Computed values

At the LDA+U+SOC level, rhombohedral NaLuTe2 [R-3m] shows a calculated band gap of 0.7 eV.

According to DFT-HSE06, monoclinic Ag2YGaGeO6 [C2] (3 GPa) has a calculated Eg^dir of 2.949 eV and a reciprocal of the direction-averaged inverse hole effective mass of 1.601 m_e.

According to DFT-PBEsol, AgIn4I5 [R-3m] has a volume of 36 Å³/atom.

At the DFT-r2SCAN level, orthorhombic TiPt3Cu2 [Cmmm] shows a mass density of 15.06 g/cc, a mean NN distance of 2.666 angstrom, a cell length a of 3.935 angstrom, a b lattice parameter of 11.79 angstrom, a cell parameter along the c axis of 3.611 angstrom and an avg. NN distance at the Cu site (12 neighbors) of 2.708 angstrom.

At the M06-2X level, hexagonal copper aluminum disulfide [P63/mmc] shows a strong optical absorption onset E_onset at 10 μm⁻¹ of 5.583 eV, a reflectivity at 589 nm of 14.12 %, a refractive index at 589 nm of 2.204, a 589 nm extinction coefficient of 0.000, a refractive index at 193 nm of 3.017 and a 193 nm extinction coefficient of 0.630. Measurements on CuAlS2 (chalcopyrite, I-42d) find a refractive index of 2.4.

According to DFT (LDA), tetragonal Y2MnNi4As3 [P-4m2] has a DOS near EF (about ±0.2 eV) of 0.659 states/eV per atom, a spin polarisation in the vicinity of the Fermi level of 1.99 % and a maximum site-projected spin moment of 2.919 μB.

At the DFT-HSE06 level, tetragonal WTa5Ti2 [P-4m2] (remark: without LO-TO splitting) shows a highest phonon wavenumber at q = 0 (without LO–TO splitting) of 260 cm⁻¹.

According to revTPSS, tetragonal Sr4PBiS [I4mm] has a calculated band gap of 0.6 eV.

At the DFT (LDA) level, tetragonal ZrNbNi2Si4 [P4mm] shows a calculated band gap of 0.0 eV.

According to GW (G₀W₀@r2SCAN), rhombohedral Sn5S2Se2Te [R3m] (remark: doubtful) has a calculated Eg^dir of 0.270 eV.

According to DFT-r2SCAN, hexagonal Os3Ge [P63/mmc] has a mass density of 18.81 g/cc, a mean NN distance of 2.645 angstrom, a cell length a of 5.555 angstrom, a cell parameter along the c axis of 4.250 angstrom and an avg. NN distance at the Os site (12 neighbors) of 2.723 angstrom.

At the DFT-r2SCAN level, cubic TaIrCo4 [F-43m] (+0.75% isotropic strain within the (001) plane) (remark: doubtful) shows a volume of 12 Å³/atom.